bare β-Si3N4(0001), reaction SiH3* → SiH2* + H* (further dissociation; following SiH3(NiPr2) → SiH3* + NiPr2*; the grafted Si is bonded to one N of the surface), 1.50 nm² cell; rev-vdW-DF2//r2SCAN+rVV10 (remark: not checked against measurements); barrier height ΔE‡: 0.36 eV; activation energy of the backward reaction: 0.17 eV
α-cristobalite SiO2(101) with 4.9 single silanols per nm², reaction O-Sn(tBu)(NMe2)2* + H2O → O-Sn(tBu)(NMe2)(OH)* + HNMe2 (co-reactant's ligand exchange; following O-H* + Sn(tBu)(NMe2)3 → O-Sn(tBu)(NMe2)2* + HNMe2; the grafted Sn is bonded to one O of the surface), 1.63 nm² cell; r2SCAN+rVV10 (remark: this method missed its lab check on barriers); transition-state energy above the adsorbed reactants: 0.22 eV; TS energy relative to isolated reactants: -0.52 eV; back-reaction barrier from the surface-bound products: 0.29 eV; overall energy barrier including desorption (largest rise from any state to a subsequent one): 0.73 eV
Si(100)-(2×1), with one H on each dimer atom, etch step (*Si)2(*SiH)Si• + HCl(g) → (*Si)2(*SiH)SiCl + H(g) (the dangling bond taking Cl from HCl), 1.18 nm² cell; r2SCAN+rVV10 (remark: this method missed its lab check on barriers; semilocal DFT tends to lower or remove radicals' barriers); intrinsic activation barrier (referenced to the adsorbed reactants): 0.75 eV; TS energy relative to isolated reactants: 0.52 eV; energy barrier for the back reaction from the adsorbed product complex: 0.23 eV; overall energy barrier (largest increase from any state to a subsequent one, including desorption): 0.75 eV
bare Ge(100), with buckled dimers (p(2×2)), reaction Ta(NMe2)5 → Ta(NMe2)4* + NMe2* (dissociative adsorption), 1.28 nm² cell; rev-vdW-DF2//r2SCAN+rVV10 (remark: r2SCAN+rVV10 missed its lab check on barriers); transition-state energy relative to the adsorbed state: 0.33 eV; E_TS relative to separated reactants: -0.66 eV; barrier for the reverse reaction: 0.78 eV; overall barrier height, largest energy difference between any state and a later, higher one: 0.33 eV
(10-10) surface of fluorinated wurtzite-type ZnO, 11.9 F atoms/nm², ligand transfer F* + Zn(acac)2 → acac* + ZnF(acac), which hands acac to a top Zn atom (originally bonded to 4 F and 1 O), 1.34 nm² cell; RPBE//r2SCAN+rVV10 (remark: r2SCAN+rVV10 missed its lab check on barriers; a higher saddle may lie on the way; a lower path may exist; crowded by its periodic images; the saddle may be that of another motion; the surface is metastable, as it has a lower form); ΔE‡ relative to the adsorbed state: 1.32 eV; transition state energy with respect to the separated reactants: 1.55 eV; reverse barrier from an intermediate: 0.15 eV
hydroxylated monoclinic-phase HfO2(-111) at 2.3 terminal plus 2.3 bridging OH per nm², reaction O-H* + O-InMe2* → (O)2InMe* + CH4 (later ligand exchange; following O-H* + InMe3 → O-InMe2* + CH4; the grafted In is bonded to one O and one OH of the surface), 1.31 nm² cell; r2SCAN+rVV10 (remark: this method missed its lab check on barriers); barrier height ΔE‡: 1.58 eV; back-reaction barrier from the surface-bound products: 1.24 eV